Calculated properties

Crystal	Symmetry	Case	Theory	Remark	Result
P3 Rh1	Im-3	holes in the valence band	r2SCAN + SOC	The undoped crystal's own electrons and holes change the coefficient by 10 μV/K or more up to 10²⁰ per cm³ at 300 K, up to 10²⁰ at 600 K and up to 10²⁰ at 900 K, and the second set's often at heavier doping and lower temperature too. Those values, of which some even have their sign reversed, hang on the overlap, and on giving electrons and holes the same relaxation time. r2SCAN can close a real gap. HSE06 gives these bands no gap	peak τ-scaled power factor σS²/τ at 300 K 0.62 ×10¹⁰ W/(m K² s); peak τ-scaled power factor σS²/τ at 600 K 2.1 ×10¹⁰ W/(m K² s); peak τ-scaled power factor σS²/τ at 900 K 3.9 ×10¹⁰ W/(m K² s)
Ag1 Ga1 Se1 Te1	Cc	absolute temperature 300 K	r2SCAN+rVV10	-	lattice component of thermal conductivity (κ$_{l}$) 0.94 W/m·K; isotopically pure κ$_{ph}$ 0.95 W/m·K; polycrystalline lattice thermal conductivity (100 nm grain size) 0.73 W/m·K; lattice contribution to the thermal diffusivity 0.65 mm²/s; constant-volume volumetric heat capacity ρc_v 1.46 MJ/(m³ K); heat-capacity-weighted mean anharmonic linewidth relative to frequency (%) 4.2
Ca2 O16 Zr7	R-3	holes in the valence band	HSE06 + SOC	-	Seebeck coefficient α for a doping density of 1e+18/cm³ at 600 K 721 uV/K; Seebeck coefficient α for a doping density of 1e+19/cm³ at 600 K 523 uV/K; Seebeck coefficient α for a doping density of 1e+20/cm³ at 600 K 324 uV/K; Seebeck coefficient α for a doping density of 1e+21/cm³ at 600 K 128 uV/K
Cl5 In2 Pr1	Pnma	-	r2SCAN+rVV10	-	average Pr vibrational frequency ω$_{av}$ 111 cm-1; average In vibrational frequency ω$_{av}$ 52 cm-1; average Cl vibrational frequency ω$_{av}$ 142 cm-1